| Crystal | Space group | Case | Theory | Remark | Result |
|---|---|---|---|---|---|
| Si | - | Sn-N pair (Sn(Si)–N(i)), total magnetic moment 0 μB for q = +1 and 1 μB for q = 0 | DD-r2SCAN | - | (0/+) defect level above the top of the valence band 0.56 eV; (0/+) defect level below the bottom of the conduction band 0.59 eV |
| 4H-SiC | P63mc | S on C's site next to interstitial C, on the hexagonal site of C, net spin 0 μB at charge 0 and 1 μB at charge -1 | DD-r2SCAN | it has rearranged away from the named sites | (−/0) defect level above the top of the valence band 3.11 eV; (−/0) defect level below the bottom of the conduction band 0.39 eV |